Calculated properties

Calculations on interstitial O at the coincidence interface of Pnma NiSi(010) with Ta-terminated WC-type TaN(0001) (solute coverage 1 atom per 1.42 nm², 5:19 coincidence cell, 7.4° rotation, TaN strained 3.5% and -3%) with DFT-r2SCAN (remark: not checked against measurements; an idealized interface, with no sites tried inside the TaN; the host has moments that may be an artifact; the conductor would break within itself first) yield a free-surface segregation energy from its most stable form, which pushes one Ni off its site into an interstice, in bulk NiSi (negative if bound) (solute on the TaN fracture surface) of -5.62 eV.